DFT results

With DFT-HSE06, we obtain for the (Be$_{\mathrm{C}}$–H$_{\mathrm{i}}$) defect complex in C (Fd$\bar{3}$m) (charge 0, spin 1/2, about Cs symmetry, nucleus: C with 4 C at 1.53 to 1.56 Å, 2.41 Å from the atom with the most spin) (remark: probably depends on the cell's size) an isotropic HFCC for ¹³C of 15.4 MHz, a dipolar ¹³C hyperfine coupling constant T (A∥ = a$_{iso}$ + 2T) of 5.26 MHz, a Voronoi spin population of the atom of 0.036 electrons, a s-projected spin magnetization within the atom's PAW sphere of 0.003 electrons and a p-orbital spin population in the atom's PAW sphere of 0.026 electrons.
With DFT-HSE06, we obtain for an Au$_{\mathrm{i}}$ center in 4H-SiC (P6$_{3}$mc) (4H polytype, charge +2, spin 1/2, about Cs symmetry, nucleus: C with 4 Si at 1.86 to 1.89 Å, 2.85 Å from the atom with the most spin, mean of 2 alike) an isotropic HFCC for ¹³C of 11.0 MHz, a dipolar ¹³C hyperfine coupling constant T (A∥ = a$_{iso}$ + 2T) of 4.98 MHz, a Voronoi spin population of the atom of 0.044 electrons, a s-projected spin magnetization within the atom's PAW sphere of 0.003 electrons and a p-orbital spin population in the atom's PAW sphere of 0.026 electrons.
Calculations on the (C$_{\mathrm{Al}}$–Zn$_{\mathrm{Al}}$) defect complex in α-Al$_{2}$O$_{3}$ (R$\bar{3}$c) (charge +1, spin 1/2, about C1 symmetry, nucleus: C with 3 O at 1.28 to 1.30 Å, part of the defect, 2.83 Å from the atom with the most spin) with r²SCAN on HSE06 geometries (remark: in a test radical the isotropic part was over 25% off the all-electron value) yield an isotropic HFCC for ¹³C of -0.13 MHz and a dipolar ¹³C hyperfine coupling constant T (A∥ = a$_{iso}$ + 2T) of 0.65 MHz.